Y2Cu5Zn5 (Pmmm) was studied in DFT-r2SCAN (remark: metallic, and in good metals electrons carry most of the heat), where its K/G equals 2.13, its longitudinal elastic wave velocity (v_l) equals 4.88 km/s, its transverse acoustic velocity equals 2.62 km/s, its average sound velocity equals 2.93 km/s, its Debye temperature T_D equals 350 K and its lower limit of lattice thermal conductivity equals 0.91 W/(m K).
Within DFT-r2SCAN, Au3 Cu1 La2 Sn4 (P-4m2, No. 115) is found to have a density ρ of 9.80 g/cm³.
Ba2 In1 Te5 Ti1 (Cmc2_1, No. 36) was studied in r2SCAN+rVV10, where its CBM effective mass equals 8.80 m_0.
C1 Ni2 Si1 U1 (Cmcm, No. 63) was studied in DFT-r2SCAN, where its formation energy per atom equals -0.48 eV per atom.
Ru2 Si3 Y3 (Cmcm, No. 63) was studied in DFT-r2SCAN, where its volume-normalized absorption cross section of a small nanosphere in water (400–700 nm) equals 14 μm²/μm³ and its volume-normalized absorption cross section of a small nanosphere in water (700–1350 nm) equals 5.8 μm²/μm³.
Within DFT-r2SCAN, monoclinic rubidium dihydrogen phosphate (P2_1/c, No. 14) is found to have a ⟨q_Bader⟩(Rb) of 0.91 e, a ⟨q_Bader⟩(H) of 0.67 e, a ⟨q_Bader⟩(P) of 3.87 e and a ⟨q_Bader⟩(O) of -1.53 e.
Pb2Nb2O3(SeO3)4 (C2/c) was studied in DFT-r2SCAN, where its mean Bader basin volume V_Bader of Pb equals 21.2 Å3, its mean Bader basin volume V_Bader of Nb equals 9.3 Å3, its mean Bader basin volume V_Bader of Se equals 15.9 Å3 and its mean Bader basin volume V_Bader of O equals 15.3 Å3.
SrCaPCl (P3m1) was studied in r2SCAN+rVV10, where its magnitude of the Cl quadrupole coupling constant equals 1.43 MHz and its highest Cl NQR frequency equals 0.714 MHz.
Within DFT-r2SCAN, Cu1 Pd4 Se8 (R-3m, No. 166) is found to have a ⟨q_Bader⟩(Cu) of 0.52 e, a ⟨q_Bader⟩(Pd) of 0.32 e and a ⟨q_Bader⟩(Se) of -0.23 e.
Within DFT-r2SCAN, CsOsF6 (cesium hexafluoroosmate(V)) (R-3m, No. 166) is found to have a nearest-neighbour bond length d(Os–F) of 1.89 Å and a nearest-neighbour bond length d(Cs–F) of 3.11 Å.
Pd1 Pu1 (Pnma, No. 62) was studied in DFT-r2SCAN, where its plasma frequency equals 3.07 eV, its root-mean-square Fermi velocity equals 2.73 ×10⁵ m/s, its ρλ equals 17.8 ×10⁻¹⁶ Ω m² and its transport spin polarization P_t equals -50 %.
Within DFT-r2SCAN, Ag1 Ba2 Zn7 (P-4m2, No. 115) is found to have a volume per atom of 22.2 Å^3/atom.
C4H12AgNS5 (Cc, No. 9) was studied in r2SCAN+rVV10, where its calculated electronic band gap equals 1.97 eV.
Within DFT-r2SCAN, La3MnGa3 (C2/m) is found to have a second-order elastic constant C44 of 42.9 GPa, a second-order elastic constant C55 of 18.7 GPa, a second-order elastic constant C66 of 31.9 GPa, a second-order elastic constant C15 of -2.0 GPa, a second-order elastic constant C25 of 1.1 GPa and a second-order elastic constant C35 of -1.9 GPa.
Ir3 Ti4 W1 (P4/mmm, No. 123) was studied in DFT-r2SCAN, where its volume-normalized absorption cross section of a small nanosphere in water (400–700 nm) equals 11 μm²/μm³ and its volume-normalized absorption cross section of a small nanosphere in water (700–1350 nm) equals 4.0 μm²/μm³.
H7 Hf2 Yb1 (I4mm, No. 107) was studied in DFT-r2SCAN, where its volume per atom equals 8.6 Å^3/atom.
Within r2SCAN+U, Ca1 Mg14 O16 Ti1 (P4/mmm, No. 123) is found to have an electron occupation of the 3d subshell per titanium atom of 2.6, a centre of gravity of the occupied Ti 3d states with respect to the top of the valence band of -1.83 eV, an electron occupation of the 2p subshell per oxygen atom of 5.5 and a centre of gravity of the occupied O 2p states with respect to the top of the valence band of -5.80 eV.
Ag1 Br5 K1 Y1 (C2/c, No. 15) was studied in r2SCAN+rVV10, where its energy above the ground-state hull equals 53 meV atom⁻¹, its cohesion energy equals 3.62 eV per atom and its density ρ equals 3.99 g/cm³.
Ba1 Ge2 Pt2 (C2/c, No. 15) was studied in DFT-r2SCAN, where its reflectance (λ = 450 nm) equals 42 %, its reflectance (λ = 550 nm) equals 46 %, its reflectance (λ = 633 nm) equals 48 % and its reflectance (λ = 650 nm) equals 49 %.
Within r2SCAN+U, Ba3Ti2MoO9 (C2/m) is found to have a shear modulus of 105 GPa, a Young's modulus of 263 GPa, a lateral contraction ratio ν of 0.25, a density ρ of 6.34 g/cm³, a bulk modulus B of 176 GPa and an A^U of 0.03.
Within DFT-r2SCAN, Fe5Si3 (Cmmm) is found to have a density of states at the Fermi level of 0.24 per eV per atom.
Within r2SCAN+rVV10, O7 S1 Te2 (Pmn2_1, No. 31) is found to have a shear modulus of 24.7 GPa, a Young's modulus of 62.6 GPa, a lateral contraction ratio ν of 0.27, a density ρ of 4.85 g/cm³, a bulk modulus B of 38.1 GPa and an A^U of 0.84. Experiment gives O7 S1 Te2 (Pmn21) a density of 4.61 g/cm³ (calculated from X-ray cell).
C2 O12 P2 Sn4 (P2_1/c, No. 14) was studied in DFT-r2SCAN, where its second-order elastic constant C11 equals 51.9 GPa, its second-order elastic constant C12 equals 5.8 GPa, its second-order elastic constant C13 equals 12.5 GPa, its second-order elastic constant C22 equals 35.8 GPa, its second-order elastic constant C23 equals 5.5 GPa and its second-order elastic constant C33 equals 44.0 GPa.
Cl6 I1 Sb1 (P-1, No. 2) was studied in r2SCAN+rVV10, where its electric field gradient (EFG) V_zz at antimony nuclei equals 18.7 ×10²¹ V/m², its asymmetry parameter η of the Sb EFG tensor equals 0.08, its magnitude of the Sb quadrupole coupling constant equals 246 MHz, its highest Sb NQR frequency equals 73.6 MHz, its electric field gradient (EFG) V_zz at iodine nuclei equals 196 ×10²¹ V/m² and its asymmetry parameter η of the I EFG tensor equals 0.04.
Within r2SCAN+rVV10, Cs3 K1 O5 Sb2 (Cm, No. 8) is found to have an energy separation between the two highest valence bands of 0.29 eV.
Within r2SCAN+rVV10, Ra(OH)Cl·2H2O (P4/nmm, No. 129) is found to have a CBM effective mass of 0.39 m_0.
Cu3PdO6 (P2/m) was studied in DFT-r2SCAN, where its volume per atom equals 10.1 Å^3/atom.
Al2 Au1 Cu1 (Pmm2, No. 25) was studied in DFT-r2SCAN, where its electric field gradient (EFG) V_zz at copper nuclei equals -1.38 ×10²¹ V/m², its asymmetry parameter η of the Cu EFG tensor equals 0.29, its magnitude of the Cu quadrupole coupling constant equals 7.37 MHz and its highest Cu NQR frequency equals 3.73 MHz.
Within DFT-r2SCAN, Ti2S3 (titanium(III) sulfide) (R-3, No. 148) is found to have a formation energy per atom of -1.62 eV per atom.
Within DFT-r2SCAN, Ag1 S6 Sb3 (P2_1/m, No. 11) is found to have a barycentre of the filled part of the S 3p band referenced to the Fermi energy of -2.97 eV.
Within DFT-r2SCAN, Mg1 Pt3 Rh1 (Cmcm, No. 63) is found to have an electron occupation of the 4d subshell per rhodium atom of 8.4, a barycentre of the filled part of the Rh 4d band referenced to the Fermi energy of -2.47 eV, an electron occupation of the 5d subshell per platinum atom of 9.0 and a barycentre of the filled part of the Pt 5d band referenced to the Fermi energy of -3.43 eV.
Within DFT-r2SCAN, Au1 H4 K3 (Pmmn, No. 59) is found to have a nearest-neighbour bond length d(Au–H) of 1.69 Å and a nearest-neighbour bond length d(K–H) of 2.69 Å.